Computed values

r2SCAN+rVV10 run on Rb3Mg2ICl6 in I4/mmm finished: net moment = 0.00 μB/atom
DFT-r2SCAN run on SrCaZr10Bi2N5 in Cmcm finished: net moment = 0.00 μB/atom
DFT-r2SCAN run on RbKSi4O9 in R3 finished: net moment = 0.00 μB/atom
r2SCAN+rVV10 run on intermetallic Ti6PdZn in Pmna (remark: the magnetic order is undecided) finished: net moment = 0.00 μB/atom
r2SCAN+rVV10 run on Na2SiAs2 in Ibam finished: net moment = 0.00 μB/atom
DFT-r2SCAN run on La7Sc8ThO24 (lanthanum scandium thorium oxide) in P-1 finished: net moment = 0.00 μB/atom
DFT-r2SCAN run on Zr3N4 (zirconium nitride) in Cmmm finished: net moment = 0.00 μB/atom
DFT-r2SCAN run on Lu4Bi2Mg5Ge5O24 in I-42d finished: net moment = 0.00 μB/atom
DFT-r2SCAN run on Cs8Mg32Sb3As21 in P4/mmm finished: net moment = 0.00 μB/atom
DFT-r2SCAN run on Ti5Si2As2 in Cmce finished: net moment = 0.00 μB/atom
HSEsol run on Cs20BiAs3S16F8 in Amm2 finished: net moment = 0.00 μB/atom
r2SCAN+U run on Li2Zn11Ni9Al2O24 in P-3m1 finished: net moment = 0.00 μB/atom
DFT-r2SCAN run on Ag7MgAl7RuF32 in P1 (remark: the magnetic order is undecided) finished: net moment = 0.08 μB/atom
r2SCAN+rVV10 run on LiGaO2 in Pbam finished: net moment = 0.00 μB/atom
r2SCAN+rVV10 run on NaTiSiSb in P4/nmm finished: net moment = 0.00 μB/atom
r2SCAN+U run on K2Li3MnO4 (potassium lithium manganese oxide) in P42/nnm finished: net moment = 0.00 μB/atom